- CoPt(100) covered by TiRu(110): r2SCAN+rVV10 work of separation 4.73 J/m², shortest distance across 2.50 Å, contact potential -0.108 eV
- LiF(100) covered by tetragonal GeO$_2$(100): r2SCAN+rVV10 work of separation 0.427 J/m², shortest distance across 2.10 Å, interface dipole 0.224 eV
- I-43d Sc4C3(100) on I4/mmm SrO2(001): r2SCAN+rVV10 work of separation 4.86 J/m², shortest distance across 1.39 Å, interface dipole -0.0104 eV
- Fm-3m AgCl(100) on Fd-3m Ge(100), fit 4: r2SCAN+rVV10 work of separation 0.915 J/m², shortest distance across 2.31 Å, interface dipole 0.466 eV
- Ca$_4$P$_2$O(001) covered by PbTe(100): r2SCAN+rVV10 work of separation 1.05 J/m², shortest distance across 3.00 Å, interface dipole 1.89 eV
- Al(110) covered by hexagonal YSi$_2$(11$\bar{2}$0): r2SCAN+rVV10 work of separation 1.33 J/m², shortest distance across 2.47 Å, contact potential -0.468 eV
- Cu(110) covered by Mo$_3$Ge(110), lattice match 2: r2SCAN+rVV10 work of separation 4.23 J/m², shortest distance across 2.54 Å, contact potential -0.595 eV
- LaNbO$_4$(010) covered by Rb$_2$HgO$_2$(110): r2SCAN+rVV10 work of separation 0.660 J/m², shortest distance across 2.45 Å, interface dipole -2.30 eV